Crystal, Case, Functional, Remark, Result
Ni segregated to the coincidence interface between Mo(110) and Si-terminated 3C-SiC(111), "solute coverage 1 atom per 0.84 nm², 6:5 coincidence cell, 19.5° rotation, SiC strained 2.3% and 0.2%", DFT (r2SCAN), "this method missed its lab check; an idealized interface, with no sites tried inside the SiC", "Rice-Wang ΔW_sep per solute, solute retained on the cleaved Mo surface (< 0 embrittling) -0.46 eV; change in work of separation per unit area (solute on the Mo fracture surface) -0.09 J/m2"
In at the Σ11 (113)[1-10] symmetric tilt grain boundary in bcc Mo, one solute atom per 0.99 nm², RPBE, only its sign in r2SCAN was checked against measurements, "solute-induced change in the work of separation per solute atom in the Rice-Wang model, solute staying where cleavage leaves it (negative = embrittling) -0.85 eV"